monoclinic TlNaTeBr4Cl2 [C2] by LDA (remark: doubtful: it relaxed to a cell whose proportions differ from the given one's by over 8%) → formation energy -1.04 eV atom⁻¹
rhombohedral InAl3As2Sb2 [R3m] by LDA → formation energy -0.25 eV atom⁻¹
orthorhombic ordered BaSe0.25Te0.75 [Cmmm] by LDA (remark: doubtful: it includes the strain energy of another functional's geometry) → formation energy -1.84 eV atom⁻¹
monoclinic PbSn2ZnSeS3 [Cm] by GGA-PBEsol → formation energy -0.52 eV atom⁻¹
orthorhombic cadmium strontium sulfide (Cd2SrS3) [Immm] by HSE06 → formation energy -1.18 eV atom⁻¹
orthorhombic barium strontium mercury phosphide (BaSrHgP2) [Cmc21] by PET-OMat-S (machine-learned potential) → formation energy -0.84 eV atom⁻¹
trigonal titanium vanadium aluminum carbide (Ti3VAl2C2) [P3m1] by GGA-PBEsol → formation energy -0.72 eV atom⁻¹
tetragonal Sb2CrO2S3 [I4/mmm] by HSE06 → formation energy -0.64 eV atom⁻¹
rhombohedral actinium indium selenide (AcInSe2) [R-3m] by r²SCAN → formation energy -1.54 eV atom⁻¹
tetragonal tantalum nickel copper silicide (TaNiCuSi2) [I-4m2] by AM05 → formation energy -0.41 eV atom⁻¹
rhombohedral CdAt2 [R-3m] by r2SCAN+SOC (remark: doubtful: it includes the strain energy of another functional's geometry) → formation energy -0.49 eV atom⁻¹
tetragonal Ta-W-Cu-Rh compound Ta6W4CuRh [I4/mmm] by r²SCAN → formation energy -0.11 eV atom⁻¹